DFT results

r²SCAN + T-matrix and Boltzmann transport gives the point defect P_{O} in MgO (neutral charge state with 1 unpaired electron) (remark: this method missed its lab check; leaves out scattering by the defect's spin or reorientation; the change in the bonds probably reaches beyond the atoms calculated) a lattice thermal conductivity at 300 K for a defect concentration of 1 × 10¹⁷ cm⁻³ of 53.7 W/mK, a phononic thermal conductivity at 300 K with 1 × 10¹⁸ defects per cubic centimeter of 53.3 W/mK, a κph (T = 300 K, n_def = 1 × 10¹⁹ cm⁻³) of 49.4 W/mK, a 300 K lattice thermal conductivity at a defect density of 1E20 cm-3 of 33.5 W/mK and a kL (300 K, defect conc. 1e21 cm⁻³) of 13.2 W/mK.
rev-vdW-DF2 gives CH3(ads) on Ti5Si3(0001), mixed Si–Ti termination (supercell area of 1.44 nm²) (remark: not checked against measurements) an E_ads per adsorbate at 2.8 nm⁻² (average, negative = bound) of -2.84 eV, an E_ads per adsorbate at 4.2 nm⁻² (average, negative = bound) of -2.47 eV and an E_ads per adsorbate at 9.7 nm⁻² (average, negative = bound) of -1.85 eV.
LAK on r²SCAN geometries predicts that an O atom (bonded to 1 In and 2 Ga; 3.00 Å from the defect) at an O vacancy holding one H (charge +1; as H on metal; the missing O was bonded to 1 In and 2 Ga; nearest metals Ga at 1.8 Å, Ga at 2.2 Å, In at 2.5 Å, Ga at 2.8 Å and In at 3.6 Å) in amorphous In-Ga mixed oxide with a molar In-to-Ga ratio of 1:1 (remark: such values missed their lab check; a learned potential made the glass) has a ¹⁷O quadrupolar coupling constant C_Q of 4.87 MHz.
transition-state theory on ωB97M-V//r²SCAN+rVV10 predicts that the reaction ZrCp(NMe2)3 → Zr(C5H5)(NMe2)2* + NMe2* (ZrCp(NMe2)3 = (cyclopentadienyl)tris(dimethylamido)zirconium) on amorphous HfO2 with 6.7 OH per nm² (1.19 nm² cell, gas at 10 Pa) (remark: r2SCAN+rVV10 missed its lab check on sticking probabilities; a lower path may exist; includes a rearrangement of the surface; one patch of a glass that a learned potential made; the product can fall back, so it assumes a further step that takes 1 s; the saddle may be that of another motion; with estimated vibrations) has a log10(r_net / s⁻¹) per site at 150 °C, competing reactions neglected of -16.4, a log10(r_net / s⁻¹) per site at 250 °C, competing reactions neglected of -14.5, a log10(r_net / s⁻¹) per site at 350 °C, competing reactions neglected of -15.1 and a log10(r_net / s⁻¹) per site at 450 °C, competing reactions neglected of -15.6.
transition-state theory on optB88-vdW//r²SCAN+rVV10 predicts that the reaction O-H* + Ru(tmm)(CO)3 → O-Ru(CO)3(tmm·H)* (Ru(tmm)(CO)3 = tricarbonyl(trimethylenemethane)ruthenium) at a full inhibitor layer of butylphosphonic acid (bound by BuPO3H2 + OH* → PC4H10O3* + H2O; 3.4 per nm²), less one molecule per cell, on amorphous TiO2 with 4.1 OH per nm² (1.46 nm² cell, gas at 10 Pa) (remark: not checked against measurements; a higher saddle may lie on the way; a lower path may exist; from a constrained structure, not a true saddle; one patch of a glass that a learned potential made; the reference layer relaxed to a lower form; with estimated vibrations) has a log10(k/s⁻¹) from the adsorbed state at 250 °C of -13.6.
PBE0-D3(BJ)//ωB97X-D3(BJ) gives gaseous SiCpF3 (name: (cyclopentadienyl)trifluorosilane) (remark: not checked against measurements; the ion is at best metastable) an EA_ad of -0.17 eV and an anion vertical electron detachment energy (VEDE) of 2.16 eV.
r²SCAN gives N_{Si}-N_{i} in Si (charge 0, C2 symmetry, atom: the other of the defect's two N, with 3 Si as neighbours) an ωE (stiffest axis, all other atoms clamped) of 720 1/cm, an Einstein wavenumber along the intermediate principal axis (all other atoms fixed) of 646 1/cm and a lowest principal Einstein frequency of the atom with the rest of the lattice held fixed of 311 1/cm.
r²SCAN gives P on the Ni site at the (011) twin boundary in MnP-type NiSi (area per solute atom of 0.66 nm²) (remark: not checked against measurements) a ΔW_sep per solute atom (Rice-Wang), solute at the most stable site of either fracture surface, negative for embrittlement of -1.97 eV, a solute-induced change in work of separation, with the solute at its most stable site on either fracture surface of -0.48 J m-2 and a solute segregation energy to the free surface of NiSi, substitutional bulk reference, most favourable site on either fracture surface (negative favours segregation) of -2.40 eV.
HSE06 on r²SCAN geometries gives an O atom (bonded to 1 In, 1 Ga and 1 Zn; 2.98 Å from the defect) at an O vacancy holding two H (charge +2; as one H on metal and a hydroxyl; the missing O was bonded to 3 In; nearest metals In at 1.8 Å, In at 2.5 Å, In at 2.7 Å, Zn at 3.3 Å and In at 3.5 Å) in amorphous InGaZnO_x (In/Ga/Zn molar ratio 3/1/1) (remark: such values missed their lab check; a learned potential made the glass) a ¹⁷O quadrupolar coupling constant C_Q of 3.33 MHz.
LAK on r²SCAN geometries predicts that a Zn atom (bonded to 5 O at 1.99 to 2.35 Å) in a-InGaZnO4 obtained at a quenching rate of 270 K ps⁻¹ (melt-quench model no. 5, without defects) (remark: such values missed their lab check; a learned potential made the glass) has a QCC C_Q for Zn-67 of 23.2 MHz.
RPBE//rev-vdW-DF2 predicts that CH3CHOH(ads) → CH3CHO(ads) + H(ads) on the Rh(111) surface (remark: not checked against measurements) has a reaction energy for separately adsorbed reactants and products of -0.12 eV.
CCSD(T)//ωB97X-D3(BJ) gives the gas-phase ion-pair formation e⁻ + AsH(NHMe)2 → As(NHMe)2⁺ + H⁻ + e⁻ (remark: not checked against measurements) a thermochemical reaction threshold ΔE(0 K) of 8.09 eV.
HSE06 predicts that Ga12PdY4 (Im-3m) (structure optimized with r2SCAN) has an areal ballistic conductance for transport normal to the (001) plane of 0.277 ×10¹⁵ S/m², an areal ballistic conductance for transport normal to the (110) plane of 0.277 ×10¹⁵ S/m² and an areal ballistic conductance for transport normal to the (111) plane of 0.284 ×10¹⁵ S/m².
ωB97M-V/SMD//B3LYP-D4 gives the aqueous cleavage of the Si-O bond of Si(OSiH3)2(SiH3)-OSiH3 (a cluster model of silicon's native oxide) by HF2⁻ (3 extra explicit H2O, [etchant] = 1 M, associative pathway) (remark: this method missed its lab check) a ΔG‡(25 °C, largest rise from reactants or any earlier minimum) of 51.3 kJ mol⁻¹, a log10 of the Eyring rate constant per bond (s⁻¹) at 25 °C and 1 M etchant of 3.8 and an Eyring log(k2/M⁻¹ s⁻¹) per bond at 25 °C and infinite dilution of 3.8.
r²SCAN-D4//ωB97X-D3(BJ) predicts that the dissociation of gas-phase SbCl3(NH3) on electron capture into neutral Cl and a loose fragment complex of overall formula SbCl2(NH3)⁻ (remark: not checked against measurements; a ground state's spin is unsure) has a thermochemical reaction threshold ΔE(0 K) of 1.80 eV.
a collision-limit estimate on ωB97M(2)//PBE0-D3(BJ) gives the gas-phase reaction Mg(acac)2(NH3) → Mg(acac)2 + NH3 (acac: acetylacetonato) (remark: not checked against measurements) a log10 of the upper-bound first-order rate constant (s⁻¹) in the high-pressure limit at 200 °C of 10.2, a log10 of the upper-bound first-order rate constant (s⁻¹) in the high-pressure limit at 300 °C of 11.2 and a log10 of the upper-bound first-order rate constant (s⁻¹) in the high-pressure limit at 400 °C of 11.9.